Computed values

cesium tetrabromogallate (Pnma)
functional: r2SCAN+D4
remark: doubtful: it includes the strain energy of another functional's geometry
enthalpy of formation: -1.58 eV per atom

MgIr2O6 (P42/mnm)
functional: PBEsol
enthalpy of formation: -1.28 eV per atom